DFT results

Formula & Symmetry & System & Theory & Result \\
\hline
Rh1 Sn4 & I4$_{1}$/acd, #142 & - & PET-MAD-S 1.6 (machine-learned potential) & cell volume per atom 23.3 Å^3/atom \\
Mg1 Rh1 Sc1 Zn1 & F$\bar{4}$3m, #216 & - & HSE06 & near-Fermi-level density of states (DOS, window half-width ≈ 0.2 eV) 0.462 states/eV per atom; average Fermi velocity 7.383 10⁵ m/s \\
Au5 Ga1 Sr1 & I$\bar{4}$m2, #119 & (100) surface plane, 7.1 Å slab & r²SCAN & ⟨d$_{NN}$⟩ 2.699 Å; vertical distance between the film's topmost and bottommost nuclei 5.710 Å; minimum nearest-neighbour distance 2.638 Å \\
ZrCu3 & P63/mmc & (0001) surface, 8.4 Å film & HSE06 & calculated energy gap 0.00 eV \\